Computed values

## hydroxylated anatase-phase TiO2 (001), terminal OH site density 4.7 per nm², reaction O-H* + TiI4 → O-TiI3* + HI (first ligand exchange), in-plane supercell area 1.28 nm²
HSE06-D3(BJ)//r2SCAN+rVV10 results
remark: not checked against measurements
net reaction energy including product desorption, from separated reactants to separated products: -0.48 eV
best-site reaction energy including product desorption, from separated reactants to separated products (best of the sites found): -0.90 eV
reaction energy to the adsorbed product state, referenced to the separated reactants, before desorption: -1.06 eV
desorption energy of the gaseous product: 0.58 eV

## HCOOH* → HCOO* + H*, Ru(0001), 3.1 Me-amd nm⁻² precoverage, 1.59 nm² cell, Me-amd: N,N'-dimethylacetamidinate
r2SCAN+rVV10//rev-vdW-DF2 results
remark: not checked against measurements
reaction energy with each species adsorbed separately: -1.46 eV

## OCHCHCO* → OCCHCO* + H* on Rh(100)
rev-vdW-DF2 results
remark: not checked against measurements
reaction energy with each species adsorbed separately: 0.19 eV

## Ir(CH2CHCH2)* + O* → Ir* + CH2CH(CH2)O* on Ir(100)
r2SCAN+rVV10//rev-vdW-DF2 results
remark: this method puts whole depositions too far uphill
reaction energy with each species adsorbed separately: 0.24 eV

## α-cristobalite SiO2(101) with 4.9 ≡Si-OH per nm² (one OH per surface Si bearing it), etch step (*O)2(*S)SiF + HF(g) + NH3(g) → (*O)(*S)SiF2 + *OH + NH3(g) (HF breaking the Si-O back bond, with NH3 as the proton's relay; S in place of one of the site's O neighbours), 1.63 nm² slab cell
rev-vdW-DF2//r2SCAN+rVV10 results
remark: not checked against measurements; the product is barely a minimum
reaction energy to the adsorbed products, referenced to the separated reactants, excluding desorption: -0.38 eV

## AlH2* + NiCl2* -> AlH2Cl* + NiCl* on Al-terminated Ni2Al3 (10-11)
rev-vdW-DF2 results
remark: this method puts whole depositions too far uphill
reaction energy with each species adsorbed separately: -0.13 eV

## the reaction SiH3Cl* → SiH2Cl* + H* on Si-terminated Mo3Si(110) precovered with 8.9 Si per nm², 1.35 nm² cell
rev-vdW-DF2 results
remark: not checked against measurements
reaction energy with each species adsorbed separately: -0.92 eV

## reaction Hf(N(CH3)2)2(NH2)(Cp)* → Hf(N(CH3)2)2Cp(NH)* + H* on Hf/N-terminated HfN(100)
rev-vdW-DF2 results
remark: this method puts whole depositions too far uphill
reaction energy with each species adsorbed separately: -0.57 eV